Calculated properties

formula; symmetry; case; functional; remark; result
quartz (SiO₂); P3₂21, no. 154; nearest-neighbor Naᵢ–Ga_Si pair, charge 0, atom: O with 1 Si at 1.59 Å, 1 Ga at 1.85 Å and 1 Na at 2.16 Å, 1.8 Å from the defect; DFT (r2SCAN); -; "ground-state q_Bader(O) -1.52 e; Δq_Bader(O) relative to the pristine bulk 0.11 e"
a-InGaZnO (In:Ga:Zn = 1:4:1); -; "O atom (bonded to 3 Ga; 3.53 Å from the defect) at an O vacancy (charge 0; the missing O was bonded to 2 Ga and 1 Zn; nearest metals Ga at 1.5 Å, Ga at 1.6 Å, Zn at 2.7 Å, Ga at 3.0 Å and Ga at 3.5 Å)"; LAK on r2SCAN geometries; "such values missed their lab check; a learned potential made the glass"; nuclear quadrupole coupling constant C_Q of ¹⁷O 5.81 MHz
trigonal Te; P3₁21, no. 152; Pdᵢ, in the growth that favours it most, with chemical potentials relative to the elements of -1.04 eV for Pd; r2SCAN+rVV10 with HSE06 band edges; "an unsure finite-size correction; a lower state may be missing; not checked against measurements"; "formation energy at the VBM for charge state +2 1.11 eV; formation energy at the VBM for charge state +1 1.43 eV; formation energy at the VBM for charge state 0 1.30 eV; formation energy for E_F in the middle of the band gap 1.30 eV"
AB-type thermal ALD of MoSi₂ on silicon-terminated hexagonal MoSi₂(10-11) (A = MoCl₄, B = SiH₂I₂); -; doses: 10 Pa for 2 s then 100 Pa for 10 s, with 5 s purges; a mean-field microkinetic model on rev-vdW-DF2 (worse than guessing on published processes); "this model missed its lab check; some by-products' volatility is assumed; saturation is unsure, as dense layers rebuild the surface; self-limited growth; the amount may depend on the film's assumed reach"; "net growth per cycle of molybdenum at a deposition temperature of 400 °C 11 atoms/nm²; net growth per cycle of silicon at a deposition temperature of 400 °C 22 atoms/nm²"
adsorbate-free W(110); -; "N atom (in C4H12N2Ti; bonded to 2 C and Ti) of the adsorbed product of the step Ti(NMe2)3* → Ti(NMe2)2* + NMe2* (earlier: Ti(NMe2)4 dissociates at its bond to NMe2), coverage 0.88 per nm²"; RPBE ΔSCF on r2SCAN+rVV10 geometries; "its lab check passed, but had no case like this; the product may have lower forms; the hole is probably overscreened in this small cell"; N 1s binding energy (referenced to the Fermi level, calibrated to one measured line) 397.76 eV
a Ge vacancy near the interface of GeO2 on Ge(001); -; 0.9 Å into the Ge from interface 1, at a site bonded to 2 Ge + 2 O; hybrid DFT (HSE06); "one site in one model; one charge is only metastable; includes a wider rearrangement of the stack; not converged with the cell's size; this method missed its lab check; includes rebonding"; "vertical trap level E_T − E_V(Ge) for charge -3 → -2 0.72 eV; reorganization energy in the final charge state, q = -3 → -2 0.20 eV; 1D configuration coordinate offset ΔQ, charge states -2/-3 16.3 amu^½ Å"
AlH3(N(CH3)3) adsorbed on Al-terminated Al3Ta(110) precovered with 5.7 I per nm²; -; 1.4 nm² cell; optB88-vdW//rev-vdW-DF2; "the same calculation in rev-vdW-DF2 missed its lab check on clean surfaces; the layer rearranges into a higher form than its reference, and a lower one may exist; an adsorbed state may be short-lived; it binds differently on the clean surface"; change in adsorption energy relative to the clean surface (positive = weaker binding) -0.17 eV
Cu_Si at the (103)[010] symmetric tilt grain boundary in C11b WSi₂; -; one solute atom per 1.00 nm²; DFT (r2SCAN); not checked against measurements; "ΔW_sep per solute atom (Rice-Wang), as-cleaved solute site, negative for embrittlement 0.95 eV; work of separation with solute minus that without, per area (solute not moved to another surface site after cleavage) 0.15 J/m^2; surface binding energy of the solute with respect to a substitutional site in bulk WSi₂, solute left in place on cleavage, negative for binding 0.06 eV"
gaseous SnS; -; name: tin monosulfide; G0W0@ωB97X-D3(BJ)//ωB97X-D3(BJ); not checked against measurements; "electron binding energy of occupied level 2, numbered downward from the highest with degenerate levels taken together 14.1 eV; electron binding energy of occupied level 3, numbered downward from the highest with degenerate levels taken together 20.4 eV"
Ta in place of one N atom 4.8 Å below the N-terminated ε-TaN(10-11) surface; -; Ta relaxes off the site; rev-vdW-DF2; metastable, as a structure with a displaced host atom lies over 1 eV lower; "height of Ta relative to the top atomic plane of the clean surface -4.36 angstrom; off-centre displacement of the tantalum atom 0.94 angstrom; distance from the tantalum atom to its nearest nitrogen neighbor 2.27 angstrom; interatomic distance between Ta and the closest other Ta 2.32 angstrom; Bader charge on Ta 0.06 e; largest atomic displacement in the host lattice 0.72 angstrom"
Ga₇AlAs₈; F-43m, no. 216; I_As, an ordered alloy, on the 16e site with 1 Al + 3 Ga neighbours at a mean 2.45 Å; DD-RSH-CAM; spin-orbit coupling matters here, and is left out; "trap level E_t − E_v (2+/0) 1.44 eV; trap depth E_c − E_t (2+/0) 0.27 eV"
decomposition of surface-bound Ir(CH₂CHCH₂)₃ to surface-bound Ir(CH₂CHCH₂)₂(CH₂CCH₂) and H on Ir(211) with 7.7 coadsorbed CO per nm²; -; 1.82 nm² cell; rev-vdW-DF2; "this method missed its lab check on clean surfaces' barriers; any barrier to entering the layer is left out"; E_TS − E(gas-phase reactant) -1.59 eV